DFT results

Task: estimate the PBEsol on HSE06 bands result for holes in β-Ge3N4 (P63/m) (remark: At their thermal speed the carriers would travel less than 0.5 nm between collisions, so transport in bands, which the calculation assumes, doesn't hold).
Answer: multivalley density of states effective mass (300 K) 5.9 m_e, effective density of states N_eff at 300 K 36 ×10¹⁹ per cm³, modeled Seebeck coefficient at a carrier concentration of 1 × 10¹⁸ cm⁻³ and 300 K 660 μV/K, calculated maximum power factor S²σ at T = 300 K 3.6 μW/(cm K²), ε∞ 4.50 and total dielectric constant (electronic + ionic) 9.2

Q: What does PBEsol on HSE06 bands + spin-orbit coupling give for hole-type charge carriers in ordered InAs0.25P0.75 (P-43m, no. 215)?
A: The multivalley density of states effective mass (300 K) is 0.78 m_e, the effective density of states N_eff at 300 K is 1.7 ×10¹⁹ per cm³, the modeled Seebeck coefficient at a carrier concentration of 1 × 10¹⁸ cm⁻³ and 300 K is 420 μV/K, the calculated maximum power factor S²σ at T = 300 K is 21 μW/(cm K²), the ε∞ is 10.1 and the total dielectric constant (electronic + ionic) is 13.0.

Task: estimate the PBEsol on HSE06 bands result for electrons in HfO2 (P42/nmc).
Answer: multivalley density of states effective mass (300 K) 0.95 m_e, effective density of states N_eff at 300 K 2.3 ×10¹⁹ per cm³, modeled Seebeck coefficient at a carrier concentration of 1 × 10¹⁸ cm⁻³ and 300 K -460 μV/K, calculated maximum power factor S²σ at T = 300 K 3.2 μW/(cm K²), ε∞ 4.40 and energy of the highest-frequency phonon mode 91 meV

Q: What does PBEsol on HSE06 bands give for conduction-band electrons in ordered ZnSe0.875S0.125 (F-43m, no. 216)?
A: The multivalley density of states effective mass (300 K) is 0.14 m_e, the effective density of states N_eff at 300 K is 0.14 ×10¹⁹ per cm³, the modeled Seebeck coefficient at a carrier concentration of 1 × 10¹⁸ cm⁻³ and 300 K is -220 μV/K, the calculated maximum power factor S²σ at T = 300 K is 5.1 μW/(cm K²), the ε∞ is 6.00 and the total dielectric constant (electronic + ionic) is 9.2.

Task: estimate the PBEsol on HSE06 bands result for conduction-band electrons in zinc-blende cadmium selenide (F-43m, no. 216).
Answer: multivalley density of states effective mass (300 K) 0.11 m_e, effective density of states N_eff at 300 K 0.095 ×10¹⁹ per cm³, modeled Seebeck coefficient at a carrier concentration of 1 × 10¹⁸ cm⁻³ and 300 K -200 μV/K, calculated maximum power factor S²σ at T = 300 K 6.4 μW/(cm K²), ε∞ 6.40 and total dielectric constant (electronic + ionic) 9.9

Task: estimate the PBEsol on HSE06 bands + spin-orbit coupling result for hole-type charge carriers in wurtzite magnesium selenide (remark: The power factor isn't converged with the carriers' mesh of wavevectors).
Answer: multivalley density of states effective mass (300 K) 1.4 m_e, effective density of states N_eff at 300 K 4.1 ×10¹⁹ per cm³, modeled Seebeck coefficient at a carrier concentration of 1 × 10¹⁸ cm⁻³ and 300 K 510 μV/K, calculated maximum power factor S²σ at T = 300 K 4.4 μW/(cm K²), ε∞ 4.20 and total dielectric constant (electronic + ionic) 6.8

Task: estimate the PBEsol on HSE06 bands result for electrons in chalcopyrite MgSiAs2 (I-42d).
Answer: multivalley density of states effective mass (300 K) 0.34 m_e, effective density of states N_eff at 300 K 0.50 ×10¹⁹ per cm³, modeled Seebeck coefficient at a carrier concentration of 1 × 10¹⁸ cm⁻³ and 300 K -310 μV/K, calculated maximum power factor S²σ at T = 300 K 12 μW/(cm K²), ε∞ 8.80 and total dielectric constant (electronic + ionic) 11.1

Task: estimate the PBEsol on HSE06 bands result for hole-type charge carriers in alpha-calcium fluoride (remark: The power factor isn't converged with the carriers' mesh of wavevectors; At their thermal speed the carriers would travel less than 0.5 nm between collisions, so transport in bands, which the calculation assumes, doesn't hold).
Answer: multivalley density of states effective mass (300 K) 7.3 m_e, effective density of states N_eff at 300 K 49 ×10¹⁹ per cm³, modeled Seebeck coefficient at a carrier concentration of 1 × 10¹⁸ cm⁻³ and 300 K 690 μV/K, calculated maximum power factor S²σ at T = 300 K 6.0 μW/(cm K²), ε∞ 2.10 and total dielectric constant (electronic + ionic) 8.3

Task: estimate the PBEsol on HSE06 bands result for electrons in chalcopyrite AgInS2 (I-42d).
Answer: multivalley density of states effective mass (300 K) 0.17 m_e, effective density of states N_eff at 300 K 0.17 ×10¹⁹ per cm³, modeled Seebeck coefficient at a carrier concentration of 1 × 10¹⁸ cm⁻³ and 300 K -230 μV/K, calculated maximum power factor S²σ at T = 300 K 6.4 μW/(cm K²), ε∞ 6.30 and total dielectric constant (electronic + ionic) 9.7